First-principles data

Crystal & Space group & Case & Theory & Remark & Result \\
\hline
Rh(111) (clean surface) & - & Zn atom (bonded to 3 Rh of the surface) of the adsorbed product of the step ZnEt* → Zn* + Et* (earlier: ZnEt2 dissociates at its bond to Et), surface coverage 1.01 nm⁻² & r²SCAN ΔSCF on r²SCAN+rVV10 geometries & not checked against measurements; the product may have lower forms & work-function-corrected Zn 2p3/2 core-level shift relative to Zn bonded to 2 C in gaseous ZnEt2 (adsorbate-free surface Φ added) -2.29 eV; initial-state part of the Zn 2p3/2 shift (relative to Zn bonded to 2 C in gaseous ZnEt2, after adding the adsorbate-free surface's work function) 0.85 eV; final-state (screening) part of the Zn 2p3/2 shift (relative to Zn bonded to 2 C in gaseous ZnEt2, after adding the adsorbate-free surface's work function) -3.14 eV \\
hexagonal lanthanum oxide & #164 & Hf-Hf pair ($\mathrm{Hf_{La}}$–$\mathrm{Hf_{La}}$), charge +1, spin 1/2, about C1 symmetry, nucleus: O with 1 Hf at 2.02 Å and 3 La at 2.46 to 2.72 Å, part of the defect, 2.02 Å from the atom with the most spin & DD-PBE0 on HSE06 geometries & this charge is never the stable one & ¹⁷O Fermi contact term -9.27 MHz; ¹⁷O dipolar hyperfine coupling T (A∥ = a$_{iso}$ + 2T) -1.07 MHz; electric quadrupole interaction constant eQV_zz/h of O-17 0.92 MHz; integrated spin magnetization in the atom's Voronoi volume 0.009 electrons \\
gas-phase protolysis Ir(acac)(CO)2 + (CH3)2NNH2 → Ir(CH3N(CH3)NH)(CO)2 + Hacac & - & Hacac: acetylacetone (enol), acac: acetylacetonate & PW6B95-D3(BJ)//ωB97X-D3(BJ) & the same calculation in ωB97M-V missed its lab check on transition metals' reaction enthalpies & heat of reaction ΔH at 298 K 64.2 kJ/mol \\
amorphous 1:1:2 indium-gallium-zinc oxide & - & O atom (bonded to 3 In and 1 Zn at 1.95 to 2.23 Å), quenched sample no. 8, free of defects & HSE06 on r²SCAN geometries & such values missed their lab check; a learned potential made the glass & ¹⁷O C_Q -1.91 MHz \\
TaC & Fm-3m & Ar trapped at a vacancy of Ta, Ar next to 6 C and 12 Ta & r²SCAN & not checked against measurements; the small cell strains the interstitial, raising its energy & E$_b$ of interstitial Ar to the vacancy (no ZPE, E$_b$ > 0 for attraction) 6.01 eV; binding energy E$_b$ between the vacancy and the Ar interstitial (zero-point vibrations included, positive if binding is favourable) 6.00 eV \\
tantalum adatom on a free-standing trigonal-prismatic (2H) MoS$_2$ monolayer & - & - & r²SCAN+rVV10 & the same atoms are lower as another defect; not checked against measurements & binding energy of the free neutral atom to the sheet (positive if bound) 3.40 eV \\
GaAl$_3$P$_4$ & #215 & Ba-on-Al substitution, ordered alloy & DD-RSH-CAM & a lower state may be missing; this method missed its lab check on levels & PL band width W(300 K) for electron capture by the 0 state 0.26 eV \\
monoclinic gallium oxide & - & H-Ca pair ($\mathrm{H_{i}}$–$\mathrm{Ca_{Ga}}$), 6-coordinate Ga site, mean Ga–O bond length 2.00 Å, spin-only moments 1 μB (charge +1) and 0 μB (charge 0) & r²SCAN & one charge would lose its carrier to a band & mass-weighted lattice relaxation ΔQ between the +1 and 0 charge states 0.81 amu^½ Å; largest shift in atomic position between the relaxed +1 and 0 charge states 0.04 Å \\